Q: What does rSCAN give for Rb2ZnCl4 in I4/mmm, #139 (remark: doubtful: it includes the strain energy of another functional's geometry)?
A: The formation energy per atom is -1.86 eV per atom.

Q: What does DFT-PBEsol give for MgAgCl3 in R-3, #148?
A: The formation energy per atom is -1.32 eV per atom.